Formula & Space group & System & Method & Volume per atom [Å³ per atom] \\
\hline
ordered Zn3P0.5As1.5 & R-3m & - & DFT (PBEsol) & 19.4 \\
ScGaAl2O6 (scandium gallium aluminum oxide) & R3 & +2.4% (10-10) biaxial strain & DFT (LDA) & 9.6 \\